{"formula": "titanium vanadium oxide (Ti5V3O16)", "sg": "P1", "xc": "WC", "remark": "doubtful: it includes the strain energy of another functional's geometry", "formation energy per atom [eV/atom]": -2.94}
{"formula": "Mn-Co-Zn compound MnCo5Zn2", "sg": "I4/mmm", "case": "(1 0 0) slab, 8.0 Å film", "xc": "hybrid DFT (HSE06)", "electronic density of states near the Fermi level (within about 0.2 eV) [states/eV per atom]": 0.302, "DOS spin polarization near EF [%]": -15.15, "largest atomic spin magnetic moment [μB]": 4.062}
{"formula": "Cr-Ru compound Cr4Ru", "sg": "I4/m", "xc": "PET-OMat-S (machine-learned potential)", "atomic volume [Å³/atom]": 12.0}
{"formula": "tantalum molybdenum sulfide (TaMo2S6)", "case": "V_S⁰ defect (next to 2 Mo and 1 Ta) in a sheet, 27-atom cell", "xc": "hybrid DFT (HSE06)", "work function φ [eV]": 5.81}
{"formula": "GaAlAsSb", "sg": "R3m", "case": "Pb_Ga defect (next to 4 As), 1 in 8", "xc": "SevenNet-l3i5 (machine-learned potential)", "substitutional energy [eV]": 0.81}
{"formula": "ilmenite lithium niobate", "case": "Sn_Nb defect, 1 in 8", "xc": "AM05", "total spin moment per cell [μB]": 0.999, "largest atomic spin magnetic moment [μB]": 0.175}
{"formula": "strontium rhodium germanide (Sr2Rh5Ge4)", "sg": "Fmmm", "case": "Sb_Ge defect, 1 in 12", "xc": "DFT (PBEsol)", "electronic density of states near the Fermi level (within about 0.4 eV) [states/eV per atom]": 0.380}
{"formula": "SrNi2Ge", "sg": "P63/mmc", "case": "neutral Sr interstitial, 32-atom cell", "xc": "DFT (r2SCAN)", "largest displacement magnitude among host-lattice atoms [Å]": 0.453}
{"formula": "MoIr8", "case": "(100) film, about 8 Å thick ({110} on the underlying cubic axes), with Pt for the outermost Ir", "xc": "DFT (PBEsol)", "work function φ [eV]": 5.32}
{"formula": "TiW5Al2", "sg": "P-4m2", "xc": "DFT (r2SCAN)", "lattice parameter along the a axis [Å]": 5.005, "unit-cell parameter c [Å]": 4.922, "crystallographic density Dx [g/cm3]": 13.75, "nearest-neighbor distance averaged over all atoms [Å]": 2.553, "average bond length from Al to its 12 closest atoms [Å]": 2.783}
{"formula": "sodium copper zirconium sulfide (Na2Cu2ZrS4)", "sg": "C2/m", "xc": "DFT (r2SCAN)", "atomic volume [Å³/atom]": 18.4}
{"formula": "yttrium scandium gallium selenide (Y3Sc2GaSe6)", "sg": "Cm", "xc": "AM05", "electronic density of states near the Fermi level (within about 0.4 eV) [states/eV per atom]": 0.466, "E_mix (ref. YScSe2 and YGaSe2, both R3m) [meV per atom]": 18.04}
{"formula": "La4SnSbSe2", "sg": "P2/m", "case": "neutral Sn vacancy, 32-atom cell, from the pure elements", "xc": "optPBE-vdW", "remark": "doubtful: it includes the strain energy of another functional's geometry", "defect formation energy [eV]": 2.51}
{"formula": "manganese nickel sulfide (MnNiS4)", "sg": "C2/m", "xc": "hybrid DFT (HSE06)", "magnetization M [Bohr magnetons per atom]": 0.50}
{"formula": "Ta-Co-Cu-Al compound TaCoCuAl", "sg": "P4mm", "case": "Au_Co defect, 1 in 8", "xc": "DFT (r2SCAN)", "substitutional energy [eV]": 0.86}
{"formula": "PuI3", "sg": "Cmcm", "xc": "HISS", "largest atomic spin magnetic moment [μB]": 4.912}
{"formula": "Ca-Pd-Au-Ga compound CaPdAuGa2", "sg": "P4/nmm", "case": "(1 0 0) slab, 8.4 Å film", "xc": "r²SCAN+rVV10", "work function φ [eV]": 3.98}
{"formula": "KNa2H3Cl6", "sg": "C2/m", "xc": "DFT (PBEsol)", "atomic volume [Å³/atom]": 25.1}
{"formula": "ordered LaP0.5As0.5", "sg": "R-3m", "xc": "DFT (r2SCAN)", "formation energy per atom [eV/atom]": -1.84}
{"formula": "AlGa3Ge4O14", "sg": "P1", "xc": "DFT (r2SCAN)", "electron effective mass [m0]": 0.33}
{"formula": "W-Ag compound W7Ag", "sg": "Cmmm", "xc": "r²SCAN+rVV10+SOC", "calculated band gap Eg [eV]": 0.00}
{"formula": "Pt3Pd2", "sg": "I4/mmm", "case": "(110) surface, 3.9 Å film", "xc": "DFT (PBEsol)", "electronic density of states near the Fermi level (within about 0.2 eV) [states/eV per atom]": 1.812}
{"formula": "Pb4Sn3S4Se3", "sg": "Cm", "case": "neutral Sn vacancy (site 3 of 3), 42-atom cell, from the pure elements", "xc": "DFT-LDA", "remark": "doubtful: it includes the strain energy of another functional's geometry", "defect formation energy [eV]": 1.66}
{"formula": "Pt-Pd-Zn compound Pt5PdZn4", "sg": "P4/mmm", "case": "(1 0 1) slab, 11.1 Å film", "xc": "hybrid DFT (HSE06)", "remark": "doubtful: it includes the strain energy of another functional's geometry", "surface formation energy [J m-2]": 1.80}